Calculated properties

Within r2SCAN, the V_Ta–F complex in Ta₂C (tantalum carbide) (space group P-3m1, #164) (remark: not checked against measurements) is found to have a log10 of the vacancy concentration per host atom required to trap 50% of the F at 100 °C of -39.5, a log10 of the vacancy concentration per host atom required to trap 50% of the F at 400 °C of -22.2 and a log10 of the vacancy concentration per host atom required to trap 50% of the F at 800 °C of -14.2.
Within RPBE on rescaled r²SCAN geometries, the V_Ta–F complex in TaB₂ (tantalum boride) (space group P6/mmm, #191) (remark: not checked against measurements; the real crystal is probably full of vacancies, unlike this ideal one) is found to have a log10 of the vacancy concentration per host atom required to trap 50% of the F at 100 °C of -48.7, a log10 of the vacancy concentration per host atom required to trap 50% of the F at 400 °C of -27.4 and a log10 of the vacancy concentration per host atom required to trap 50% of the F at 800 °C of -17.5.